DFT results

PBEsol predicts that the (010) surface of Ag2SnSe3 (Fdd2) (19.2 Å film) has a mean NN distance of 2.552 Å, a slab thickness between the outermost nuclei of 17.54 Å and a closest atom–atom distance of 2.512 Å.
r2SCAN gives rutile titania(110) (P4_2/mnm) (slab thickness = 13.0 Å) a mean NN distance of 1.872 Å, a slab thickness between the outermost nuclei of 12.52 Å and a closest atom–atom distance of 1.797 Å.
r²SCAN+rVV10 predicts that an isolated sheet of I4O3W2 (C2/m) (1-layer slab) has a mean NN distance of 2.260 Å, a vertical distance between the top and bottom atoms of 5.448 Å, a length of lattice vector a of 7.492 Å and a lattice constant b of 15.01 Å.
r2SCAN predicts that IrRhW2(100) (I4/mmm) (slab thickness = 3.9 Å) has a mean NN distance of 2.590 Å, a slab thickness between the outermost nuclei of 2.158 Å and a closest atom–atom distance of 2.574 Å.
r2SCAN gives BGaMo2(11-20) (P6_3/mmc) (slab thickness = 6.2 Å) a mean NN distance of 2.249 Å, a slab thickness between the outermost nuclei of 4.984 Å and a closest atom–atom distance of 2.112 Å.
PBEsol gives a (10-10) film of Ca2RhZn3 (about 9 Å thick (on the ordered crystal's own axes), with Sr for the outermost Ca) a mean NN distance of 2.734 Å, a vertical distance between the top and bottom atoms of 8.336 Å and a first-neighbor distance from a substitutional site to the film's host atoms of 3.145 Å.
PBEsol gives the (001) face of CoAl (cobalt aluminide) (P2_13) (slab thickness = 6.8 Å) a mean NN distance of 2.351 Å, a slab thickness between the outermost nuclei of 5.390 Å and a closest atom–atom distance of 2.301 Å.
r2SCAN predicts that Al3Ir2RhZr3(10-10) (P-62m) (slab thickness = 18.3 Å) has a mean NN distance of 2.630 Å, a slab thickness between the outermost nuclei of 16.78 Å and a closest atom–atom distance of 2.519 Å.
r2SCAN gives Au3In2Sb(010) (Cmcm) (slab thickness = 7.4 Å) a mean NN distance of 2.762 Å, a slab thickness between the outermost nuclei of 6.405 Å and a closest atom–atom distance of 2.731 Å.
PBEsol gives CuSbSe3Sn(001) (P2_1/m) (slab thickness = 8.7 Å) a mean NN distance of 2.580 Å, a slab thickness between the outermost nuclei of 6.108 Å and a closest atom–atom distance of 2.460 Å.
r2SCAN gives PtRb2Te2(100) (Immm) (slab thickness = 10.0 Å) a mean NN distance of 2.970 Å, a slab thickness between the outermost nuclei of 8.267 Å and a closest atom–atom distance of 2.523 Å.
HSE06 predicts that GaKPo2(101) (I4/mcm) (slab thickness = 5.5 Å) has a mean NN distance of 2.979 Å, a slab thickness between the outermost nuclei of 3.729 Å and a closest atom–atom distance of 2.729 Å.